First-principles data

tetragonal VRh2Ga [P4/mmm, tetragonal], substitutional Au on the Rh site, 1 in 16 by rev-vdW-DF2 (remark: doubtful: it includes the strain energy of another functional's geometry) -> ΔE_sub 0.9 eV
orthorhombic ordered BaIn3.5Al0.5 [C222, orthorhombic], substitutional Hg on the In site (site 1 of 5), 1 in 21 by PBEsol -> ΔE_sub -0.1 eV
cinnabar (HgS) [P3221], Pb substituting for Hg, 1 in 12 by HSE06 (remark: doubtful: it includes the strain energy of another functional's geometry) -> ΔE_sub -0.2 eV
4H-tin disulfide [P63mc, hexagonal], substitutional Sc on the Sn site, 1 in 8 by SCAN+rVV10 (remark: doubtful: it includes the strain energy of another functional's geometry) -> ΔE_sub -2.7 eV
fcc iridium [Fm-3m, cubic], Cr substitutional, 1 in 27 by OFR2 (remark: doubtful: it includes the strain energy of another functional's geometry) -> ΔE_sub -1.0 eV
C15 NbCr2 [Fd-3m], Cd substituting for Nb, 1 in 8 by PBEsol -> ΔE_sub 1.2 eV
CaPd6Bi [P4/mmm], Sc substituting for Ca, 1 in 4 by r2SCAN (remark: doubtful: it includes the strain energy of another functional's geometry) -> ΔE_sub -1.4 eV
tetragonal Ti4NiCu [P4/mmm, tetragonal], substitutional Mn on the Ni site, 1 in 4 by r2SCAN -> ΔE_sub 0.7 eV
orthorhombic HfSnS2Te2 [Imma, orthorhombic], substitutional As on the Te site, 1 in 8 by PBEsol -> ΔE_sub 1.0 eV
monoclinic MgO8Cl2 [P21/c, monoclinic], substitutional F on the O site (site 4 of 4), 1 in 32 by WC (remark: doubtful: it includes the strain energy of another functional's geometry) -> ΔE_sub -0.8 eV
hexagonal Zr5ZnSn3 [P63/mcm, hexagonal], substitutional In on the Sn site, 1 in 12 by MACE-MPA-0 (machine-learned potential) -> ΔE_sub 0.9 eV
hexagonal titanium [P6/mmm, hexagonal], Co substitutional (11-fold site), 1 in 36 by HSE06 -> ΔE_sub 0.6 eV